Computed values

CoThF6 (R-3) was studied in HSE06, where its calculated energy gap equals 5.2 eV.